Computed values

Calculations on orthorhombic Mn3Sb2O4I4 (Cmce) with r²SCAN+U+rVV10 and HSE06 yield a frequency of the strongest IR mode of 517 cm^-1, a band strength A of the most intense IR absorption of 1663 km/mol, a total infrared intensity of 6312 km/mol and a wavenumber of the highest-lying longitudinal polar phonon of 682 cm^-1.
Calculations on monoclinic K2(OH)Br (P21/m) with DFT (r2SCAN) yield a frequency of the strongest IR mode of 553 cm^-1, a band strength A of the most intense IR absorption of 204 km/mol, a total infrared intensity of 817 km/mol and a wavenumber of the highest-lying longitudinal polar phonon of 3763 cm^-1.
With DFT (r2SCAN), we obtain for orthorhombic Ca3VN3 (Cmcm) a frequency of the strongest IR mode of 714 cm^-1, a band strength A of the most intense IR absorption of 1482 km/mol, a total infrared intensity of 6341 km/mol and a wavenumber of the highest-lying longitudinal polar phonon of 827 cm^-1.
With r²SCAN+rVV10 and r²SCAN, we obtain for tetragonal GaAlSb2 (I-42d) a frequency of the strongest IR mode of 315 cm^-1, a band strength A of the most intense IR absorption of 299 km/mol, a total infrared intensity of 611 km/mol and a wavenumber of the highest-lying longitudinal polar phonon of 324 cm^-1.